{"compound": "tetragonal Cs2ClF", "space_group": "P4/mmm, no. 123", "method": "PET-OMAD-S (machine-learned potential)", "remark": "doubtful: the cell and its end members may not have kept one structure", "ΔE_mix vs. Fm-3m CsF and Fm-3m CsCl [meV per atom]": 89.78}